Calculated properties

Within r²SCAN+rVV10, Cd substituting for Mg (next to 4 Mg and 12 Ni) in Mg3YNi8 (R3m) (1 in 12) is found to have an average DOS within approximately ±0.4 eV of the Fermi level of 0.874 states/eV per atom.

Within DFT-PBEsol, a neutral Cu vacancy (9-fold site) in YCu2Zn (Pnma) (32-atom cell) is found to have an average DOS within approximately ±0.4 eV of the Fermi level of 0.541 states/eV per atom.

Within DFT-r2SCAN, PdCu5Zn6 (Cmmm) is found to have an average DOS within approximately ±0.4 eV of the Fermi level of 0.265 states/eV per atom.

Within DFT (LDA), a neutral K monovacancy (v_K) in potassium vanadium bromide (K2VBr6) (Fm-3m) (supercell size: 36 atoms) is found to have an average DOS within approximately ±0.4 eV of the Fermi level of 0.488 states/eV per atom, a spin polarization around the Fermi energy of 81.35 %, a total spin magnetic moment of the cell of 2.999 μB and a largest local spin magnetic moment μ_spin of 0.811 μB.

A Si dopant on an Al site (Si_Al) in Ti4Al3 intermetallic (Cmmm) (on 1 of 12 sublattice sites) was studied in AM05, where its average DOS within approximately ±0.4 eV of the Fermi level equals 0.683 states/eV per atom.

A neutral C monovacancy (V_C) (next to 2 Nb) in yttrium niobium carbide (Y2Nb2C3) (P-1) (supercell size: 35 atoms) was studied in optB88-vdW, where its average DOS within approximately ±0.4 eV of the Fermi level equals 0.562 states/eV per atom.

Pd6BBi2 (Fm-3m) was studied in DFT-r2SCAN, where its average DOS within approximately ±0.4 eV of the Fermi level equals 0.570 states/eV per atom.

Within DFT-HSE06, a neutral Ga vacancy (site 5 of 6) in Ga6N2PAs3 (P1) (24-atom cell) is found to have an average DOS within approximately ±0.4 eV of the Fermi level of 0.171 states/eV per atom.

Within DFT-PBEsol, a neutral Hf monovacancy (V_Hf) in HfIr4Al3 intermetallic (P4/mmm) (supercell size: 32 atoms) is found to have an average DOS within approximately ±0.4 eV of the Fermi level of 0.290 states/eV per atom.

Within DFT-PBEsol, a neutral Si monovacancy (V_Si) (site 3 of 3) in NbWSi3C5 (P3m1) (supercell size: 40 atoms) is found to have an average DOS within approximately ±0.4 eV of the Fermi level of 0.327 states/eV per atom.

Within DFT-r2SCAN, a Fe dopant on a Co site (Fe_Co) in HfIrCoIn intermetallic (F-43m) (on 1 of 8 sublattice sites) is found to have an average DOS within approximately ±0.4 eV of the Fermi level of 0.374 states/eV per atom, a spin polarization around the Fermi energy of 34.40 %, a total spin magnetic moment of the cell of 7.796 μB and a largest local spin magnetic moment μ_spin of 1.411 μB.

A Ru dopant on an Ir site (Ru_Ir) (4-fold site) in magnesium manganese iridium boride (Mg2MnIr5B2) (P4/mbm) (on 1 of 20 sublattice sites) was studied in DFT-r2SCAN (remark: not the ground state), where its average DOS within approximately ±0.4 eV of the Fermi level equals 0.385 states/eV per atom, its spin polarization around the Fermi energy equals 20.97 %, its total spin magnetic moment of the cell equals 13.21 μB and its largest local spin magnetic moment μ_spin equals 3.459 μB.

Within DFT-r2SCAN, a neutral In antisite on the Hf site (In_Hf) in Hf2Zr2Co2In5 intermetallic (P2/m) (supercell size: 33 atoms) is found to have an average DOS within approximately ±0.4 eV of the Fermi level of 0.484 states/eV per atom.

ordered Ta0.75Nb0.25S2 (R3m) was studied in optPBE-vdW (remark: doubtful: the cells may differ in a second way, such as a distortion that only some of them made, so their differences needn't come from the stated change), where its average DOS within approximately ±0.4 eV of the Fermi level equals 0.642 states/eV per atom and its mixing energy relative to TaS2 and NbS2 in the R3m structure equals -2.999 meV atom⁻¹.

A Ca dopant on a Sr site (Ca_Sr) (site 1 of 2) in strontium zirconium ruthenium oxide (Sr3Zr2RuO9) (P4/mmm) (on 1 of 6 sublattice sites) was studied in DFT-r2SCAN, where its average DOS within approximately ±0.4 eV of the Fermi level equals 0.132 states/eV per atom, its spin polarization around the Fermi energy equals -82.08 %, its total spin magnetic moment of the cell equals 4.08 μB and its largest local spin magnetic moment μ_spin equals 1.267 μB.

silver palladium copper boride (AgPd11Cu4B2) (P4/mmm) (pair arrangement: intermediate) was studied in DFT-PBEsol, where its average DOS within approximately ±0.4 eV of the Fermi level equals 0.540 states/eV per atom.